Calculated properties

formula; method; electron injection barrier [eV]
Be(0001) on top of Al2O3(100) (β-gallia structure); r²SCAN+rVV10 with HSE06 band edges; 4.02